DFT results

Crystal & Symmetry & Theory & Result \\
\hline
InZrBr5 & #15 & r2SCAN+rVV10 & 5s orbital population per In atom (occupied states) 2.0; occupied In 5s band center relative to the valence band maximum -2.16 eV; 5p orbital population per In atom (occupied states) 0.8; 4d orbital population per Zr atom (occupied states) 2.5; 4p orbital population per Br atom (occupied states) 5.3; occupied Br 4p band center relative to the valence band maximum -2.25 eV \\
Ta6VW & I4/mmm & r2SCAN & 5d orbital population per Ta atom (occupied states) 4.0; occupied Ta 5d band center relative to the Fermi level -1.88 eV; 3d orbital population per V atom (occupied states) 3.8; occupied V 3d band center relative to the Fermi level -1.52 eV; 5d orbital population per W atom (occupied states) 5.1; occupied W 5d band center relative to the Fermi level -2.01 eV \\
Nd7Pt3 & #186 & r2SCAN & 5d orbital population per Nd atom (occupied states) 2.2; occupied Nd 5d band center relative to the Fermi level -1.67 eV; 5d orbital population per Pt atom (occupied states) 8.9; occupied Pt 5d band center relative to the Fermi level -3.61 eV \\
AgMn2InS4 & #121 & r2SCAN & 4d orbital population per Ag atom (occupied states) 9.8; occupied Ag 4d band center relative to the valence band maximum -2.74 eV; 3d orbital population per Mn atom (occupied states) 5.3; occupied Mn 3d band center relative to the valence band maximum -2.28 eV; 5s orbital population per In atom (occupied states) 0.9; occupied In 5s band center relative to the valence band maximum -6.80 eV \\
Zr5Pb3As & #193 & r2SCAN & 4d orbital population per Zr atom (occupied states) 3.1; occupied Zr 4d band center relative to the Fermi level -1.86 eV; 6s orbital population per Pb atom (occupied states) 1.4; occupied Pb 6s band center relative to the Fermi level -9.24 eV; 6p orbital population per Pb atom (occupied states) 2.9; occupied Pb 6p band center relative to the Fermi level -2.62 eV \\
C12H36Cl2P4W & #121 & r2SCAN+rVV10 & 3p orbital population per Cl atom (occupied states) 5.5; occupied Cl 3p band center relative to the valence band maximum -3.65 eV \\
BaMg2Ag2In2 & #166 & r2SCAN & 5p orbital population per In atom (occupied states) 3.1; occupied In 5p band center relative to the Fermi level -1.68 eV \\
BaLaAu2 & #31 & r2SCAN & 5d orbital population per Au atom (occupied states) 9.7; occupied Au 5d band center relative to the Fermi level -4.83 eV \\
Cs(H3PO4)(H2PO4) & #14 & r2SCAN & 5p orbital population per Cs atom (occupied states) 6.0; occupied Cs 5p band center relative to the valence band maximum -5.43 eV; 1s orbital population per H atom (occupied states) 0.4; occupied H 1s band center relative to the valence band maximum -7.28 eV; 3p orbital population per P atom (occupied states) 1.1; occupied P 3p band center relative to the valence band maximum -5.13 eV \\
MgZnTe2 & #31 & r2SCAN+rVV10 & 3d orbital population per Zn atom (occupied states) 10; occupied Zn 3d band center relative to the valence band maximum -6.54 eV; 5s orbital population per Te atom (occupied states) 1.9; occupied Te 5s band center relative to the valence band maximum -10.56 eV; 5p orbital population per Te atom (occupied states) 5.2; occupied Te 5p band center relative to the valence band maximum -1.91 eV \\
Tl3Br5Cl & #12 & r2SCAN+rVV10 & 6s orbital population per Tl atom (occupied states) 1.5; occupied Tl 6s band center relative to the valence band maximum -4.44 eV; 6p orbital population per Tl atom (occupied states) 1.1; 4p orbital population per Br atom (occupied states) 5.3; occupied Br 4p band center relative to the valence band maximum -1.42 eV; 3p orbital population per Cl atom (occupied states) 5.4 \\
Ag2NiTi2Se6 & P-31m & r2SCAN & 4p orbital population per Se atom (occupied states) 4.7; occupied Se 4p band center relative to the valence band maximum -3.26 eV \\
Nb3CTe3 & P21/m & r2SCAN & 5p orbital population per Te atom (occupied states) 4.2; occupied Te 5p band center relative to the Fermi level -3.31 eV \\
MnCrF5 & #15 & r2SCAN+U & 3d orbital population per Mn atom (occupied states) 5.1; occupied Mn 3d band center relative to the valence band maximum -1.95 eV; 3d orbital population per Cr atom (occupied states) 3.8; occupied Cr 3d band center relative to the valence band maximum -2.86 eV; 2p orbital population per F atom (occupied states) 5.7; occupied F 2p band center relative to the valence band maximum -4.55 eV \\
SrCu6Sn2 & #123 & r2SCAN & 3d orbital population per Cu atom (occupied states) 9.8; occupied Cu 3d band center relative to the Fermi level -2.97 eV; 5s orbital population per Sn atom (occupied states) 1.6; occupied Sn 5s band center relative to the Fermi level -7.70 eV; 5p orbital population per Sn atom (occupied states) 3.5; occupied Sn 5p band center relative to the Fermi level -2.78 eV \\
NbS2 & R-3m & r2SCAN+rVV10 & 4d orbital population per Nb atom (occupied states) 4.0; 3p orbital population per S atom (occupied states) 4.4; occupied S 3p band center relative to the Fermi level -3.72 eV \\